DFT results

| compound | symmetry | method | mean on-site interatomic force constant (IFC) for Si [N/m] | mean on-site interatomic force constant (IFC) for S [N/m] | mean on-site interatomic force constant (IFC) for O [N/m] |
|---|---|---|---|---|---|
| Si(SO4)2 | C2/m, no. 12 | r²SCAN+rVV10 | 492 | 1252 | 404 |